## HgAs2 [Fmmm, No. 69]
DFT (PBEsol) results
formation energy from the elements: 0.3 eV per atom

## ZnHgTi2O6 [R3]
vdW-DF3-opt2 results
effective mass of electrons: 1.23 m_0

## Zn3CdSSe2Te [Pm, No. 6]
Stillinger-Weber (force field) results
atomic volume: 25 Å³/atom

## Sr4PbS5 [I4/mmm, No. 139]
DFT (PBEsol) results
atomic volume: 26 Å³/atom

## Hf2NbRh6Zn3 [Immm, No. 71], -2.25% strain along [010], no Poisson relaxation
DFT-LDA results
average DOS within approximately ±0.4 eV of the Fermi level: 0.449 states/eV per atom

## In2TeS [Pmn21, No. 31], uniaxial [001] strain of +1.2%
DFT (PBEsol) results
remark: without LO-TO splitting
ω_max(Γ): 276 cm-1

## TaPtAl [F-43m]
DFT (PBEsol) results
remark: doubtful
static εr: 29

## AgIr2Sn2 [P-3m1, No. 164]
MACE-MPA-0 (machine-learned potential) results
B0: 123 GPa